DFT results

| Formula | Space group | Case | Method | Remark | Result |
|---|---|---|---|---|---|
| VRh8 | - | (100) film, about 8 Å thick ({110} on the underlying cubic axes), with Ir for the outermost Rh | r2SCAN | - | density of electronic states g(E) within roughly 0.2 eV on either side of the Fermi level 1.094 states/eV per atom |
| (001)-oriented Ca3Ir2Zn3 surface | Cmcm, #63 | 22.2 Å film | HISS | - | density of electronic states g(E) within roughly 0.2 eV on either side of the Fermi level 0.243 states/eV per atom |
| (100)-oriented CrB-type ScSi surface | - | 4.0 Å film | r2SCAN+D3(BJ)-ATM | - | density of electronic states g(E) within roughly 0.2 eV on either side of the Fermi level 0.622 states/eV per atom |
| BaIr | P63/mmc | (11-20) surface, 7.9 Å film | r2SCAN | doubtful | density of electronic states g(E) within roughly 0.2 eV on either side of the Fermi level 0.597 states/eV per atom |
| Pd6AuZn2 | - | film with its surfaces parallel to the (010) planes, about 11 Å thick ({001} on the underlying tetragonal axes), with Pt for the outermost Pd | HISS | - | density of electronic states g(E) within roughly 0.2 eV on either side of the Fermi level 0.362 states/eV per atom |
| (110)-oriented Hf4Mn surface | I4/m, #87 | 10.9 Å film | r2SCAN+rVV10 | - | density of electronic states g(E) within roughly 0.2 eV on either side of the Fermi level 1.135 states/eV per atom |
| (11-20)-oriented Ag5Cu2 surface | R-3m, #166 | 4.2 Å film | r2SCAN | doubtful | density of electronic states g(E) within roughly 0.2 eV on either side of the Fermi level 0.248 states/eV per atom |
| LaZr8 | I4/mmm, #139 | - | LDA | - | density of electronic states g(E) within roughly 0.2 eV on either side of the Fermi level 1.534 states/eV per atom |
| Hf2ZrCoCu2Al3 | Amm2 | (010) surface, 11.1 Å film | HSE06 | - | density of electronic states g(E) within roughly 0.2 eV on either side of the Fermi level 0.472 states/eV per atom |
| (10-10)-oriented HfTaN2 surface | P-3m1, #164 | 7.7 Å film | r2SCAN+SOC | - | density of electronic states g(E) within roughly 0.2 eV on either side of the Fermi level 0.496 states/eV per atom |
| (110)-oriented SrAg3Ga2 surface | C2/m, #12 | 8.2 Å film | HSEsol | - | density of electronic states g(E) within roughly 0.2 eV on either side of the Fermi level 0.452 states/eV per atom |
| AgSeO3 | P21/m, #11 | - | r2SCAN+rVV10 | - | density of electronic states g(E) within roughly 0.2 eV on either side of the Fermi level 0.658 states/eV per atom |
| MgY2Sc | - | film with its surfaces parallel to the (110) planes, about 7 Å thick, with Ag for the outermost Mg | r2SCAN | - | density of electronic states g(E) within roughly 0.2 eV on either side of the Fermi level 1.528 states/eV per atom |
| Ni3Fe | P63/mmc | (0001) surface, 6.0 Å film | PBEsol | - | density of electronic states g(E) within roughly 0.2 eV on either side of the Fermi level 1.066 states/eV per atom; highest spin moment of any atom 2.908 μ_B |
| LaZrPd2 | - | film with its surfaces parallel to the (110) planes, about 7 Å thick (on the ordered crystal's own axes), with Lu for the outermost La | r2SCAN | doubtful | density of electronic states g(E) within roughly 0.2 eV on either side of the Fermi level 0.727 states/eV per atom |
| (110)-oriented InSn surface | I41/amd, #141 | 8.6 Å film | BEEF-vdW | doubtful | density of electronic states g(E) within roughly 0.2 eV on either side of the Fermi level 0.511 states/eV per atom |
| hexagonal PdTe | - | - | WC | - | density of electronic states g(E) within roughly 0.2 eV on either side of the Fermi level 0.514 states/eV per atom; average band velocity magnitude at E_F 5.839 10⁵ m/s |
| TiIrAl2 | I-4m2 | (100) surface, 7.8 Å film | MS-B86bl | - | density of electronic states g(E) within roughly 0.2 eV on either side of the Fermi level 0.487 states/eV per atom |
| (111)-oriented YbIn3 surface | Pm-3m, #221 | 5.3 Å film | HSE06 | doubtful | density of electronic states g(E) within roughly 0.2 eV on either side of the Fermi level 0.288 states/eV per atom |
| (110)-oriented TiTaMoIr surface | F-43m, #216 | 8.9 Å film | BEEF-vdW | - | density of electronic states g(E) within roughly 0.2 eV on either side of the Fermi level 0.733 states/eV per atom |
| (110)-oriented Cu4As surface | I4/m, #87 | 8.2 Å film | r2SCAN | - | density of electronic states g(E) within roughly 0.2 eV on either side of the Fermi level 0.325 states/eV per atom |
| (110)-oriented Ti5CN4 surface | I4/mmm, #139 | 6.3 Å film | r2SCAN+rVV10 | - | density of electronic states g(E) within roughly 0.2 eV on either side of the Fermi level 0.343 states/eV per atom |
| (110)-oriented HgSnBi2 surface | Fm-3m, #225 | 10.8 Å film | PBEsol | doubtful | density of electronic states g(E) within roughly 0.2 eV on either side of the Fermi level 0.528 states/eV per atom |
| VIrAl2 | Fm-3m | (110) surface, 6.4 Å film | LDA | - | density of electronic states g(E) within roughly 0.2 eV on either side of the Fermi level 0.883 states/eV per atom; spin polarization near the Fermi level 49.81 %; highest spin moment of any atom 1.867 μ_B |